Formula	Space group	Case	measured	Functional	Result
NaLiTa2S6	Cmmm	-	-	TPSS	density of states within about 0.2 eV of the Fermi energy 0.183 states/eV per atom
tetragonal W₂Ta	I4/mmm, #139	-	-	rSCAN	density of states within about 0.2 eV of the Fermi energy 0.369 states/eV per atom; Fermi-surface average of vF 8.120 10⁵ m/s
NbTa3Si4	Pmmm	at 10 GPa	-	LDA	density of states within about 0.2 eV of the Fermi energy 0.403 states/eV per atom
orthorhombic W₃Nb₃PtAg	Pmmm, #47	keeping the W₃Mo₃PtAg lattice	-	LDA	density of states within about 0.2 eV of the Fermi energy 0.919 states/eV per atom
Ga	Cmce	-4.5% biaxial strain in the (001) plane	-	BLYP	density of states within about 0.2 eV of the Fermi energy 0.312 states/eV per atom; strain energy 19.13 meV per atom; mean in-plane normal stress in the tension-positive convention -2.522 GPa
MgBNi3	Pm-3m	-	-	vdW-DF2	density of states within about 0.2 eV of the Fermi energy 0.776 states/eV per atom
tetragonal TaNbS₂F₄	P4/mmm, #123	-3% strain along the [100] axis, no transverse cell relaxation	-	PBE	density of states within about 0.2 eV of the Fermi energy 0.409 states/eV per atom
rhombohedral copper(I) gallium oxide	R3m, #160	pressure: 1.5 GPa	-	r2SCAN	density of states within about 0.2 eV of the Fermi energy 0.359 states/eV per atom; Fermi-surface average of vF 1.724 10⁵ m/s
orthorhombic HfSnS₄	Cmmm, #65	-0.75% uniaxial deformation along [100]	-	PBEsol	density of states within about 0.2 eV of the Fermi energy 0.080 states/eV per atom; strain energy 0.763 meV per atom; uniaxial normal stress (compression negative) -1.327 GPa
monoclinic Pt₂Ni₂GeSi₃	Pm, #6	(001)-plane biaxial strain: -1.6%	-	PBEsol	density of states within about 0.2 eV of the Fermi energy 0.341 states/eV per atom; strain energy 6.359 meV per atom; mean in-plane normal stress in the tension-positive convention -4.590 GPa
rocksalt lanthanum monotelluride	-	(110)-plane biaxial strain: +0.75%	-	WC	density of states within about 0.2 eV of the Fermi energy 0.676 states/eV per atom; Fermi-surface average of vF 6.740 10⁵ m/s; strain energy 1.208 meV per atom; mean in-plane normal stress in the tension-positive convention 0.711 GPa
WMo2SnTe8	-	sheet, +2.25% uniaxial strain in its plane, at right angles to a shortest lattice vector	-	PBE+D3(BJ)	density of states within about 0.2 eV of the Fermi energy 0.526 states/eV per atom; strain energy 3.373 meV per atom; uniaxial membrane stress (negative in compression) 2.636 N/m
orthorhombic RuWCN	Pmm2, #25	keeping the TaWCN lattice	-	PBE	density of states within about 0.2 eV of the Fermi energy 0.844 states/eV per atom; Fermi-surface average of vF 2.863 10⁵ m/s
monoclinic NiFe	C2/m, #12	(001)-plane biaxial strain: +1.5%	unstrained Fe0.5Ni0.5 (alloy, Fm-3m): ordered moment = 2.54 μB (single crystal, for Fe, 300 K, disordered, neutron scattering)	PBEsol	density of states within about 0.2 eV of the Fermi energy 0.860 states/eV per atom; Fermi-surface average of vF 2.990 10⁵ m/s; spin polarisation near the Fermi level -60.96 %; maximum spin magnetic moment on a single atom 2.557 μB; mean in-plane normal stress in the tension-positive convention 4.414 GPa
orthorhombic CoCuGe₂	Pnnm, #58	-	-	RPBE	density of states within about 0.2 eV of the Fermi energy 0.597 states/eV per atom
orthorhombic Fe₂Pt₃AuNi₂	Pmm2, #25	-	-	SCAN	density of states within about 0.2 eV of the Fermi energy 0.636 states/eV per atom; spin polarisation near the Fermi level -60.52 %; maximum spin magnetic moment on a single atom 3.442 μB